DFT results

When gaseous CoCp(CO)(SMe2) (name: carbonyl(cyclopentadienyl)(dimethyl sulfide)cobalt) is calculated with ωB97M-V//ωB97X-D3(BJ) (remark: not checked against measurements; the double hybrid and the other functionals disagree; a ground state's spin is unsure; spin-contaminated), the adiabatic electron affinity (the anion is in loosely held pieces) is 0.58 eV. When an ordered alloy with In on 1 of 16 Ru sites in Ru (space group P63/mmc) (neutral Ru15In cell of symmetry P-6m2, in tension along [0001], other stresses relaxed) is calculated with r²SCAN (remark: run without spin, though a magnetic state lies lower at the highest stress), the distance between the Ru-Ru neighbours that the load stretches most (at 12.5% tensile strain) is 3.039 Å, the distance between the Ru-Ru neighbours that the load stretches most (at 15% tensile strain) is 3.128 Å and the distance between the Ru-Ru neighbours that the load stretches most (at 17.5% tensile strain) is 3.215 Å. We ran r2SCAN+rVV10//rev-vdW-DF2 on the N(CH3)2 dissociation step Mo((CH3)3CN)2(N(CH3)2)2* → Mo((CH3)3CN)2(N(CH3)2)* + N(CH3)2* on Mo(321), NH precoverage 9.0 nm⁻² (1.67 nm² cell) (remark: the same calculation in rev-vdW-DF2 missed its lab check on clean surfaces' barriers; the layer rearranges into a higher form than its reference, and a lower one may exist; the search may have missed a lower arrangement of the layer) and found that its energy of the transition state less that on the clean surface, both relative to the gas is 3.07 eV. When a substitutional C impurity at the O site paired with a substitutional C impurity at the O site in monoclinic Ga2O3 (charge +1, spin 1/2, on the O site with 3 Ga at a mean 1.91 Å and the O site with 3 Ga at a mean 1.91 Å, about Ci symmetry, nucleus: O with 3 Ga at 1.83 to 1.92 Å, 2.9 Å from the atom with the most spin, mean of 2 alike) is calculated with r2SCAN on HSE06 geometries (remark: in a test radical the isotropic part was over 25% off the all-electron value), the isotropic ¹⁷O hyperfine coupling a is -7.94 MHz and the axial ¹⁷O hyperfine coupling b (A∥ = a + 2b) is -2.37 MHz.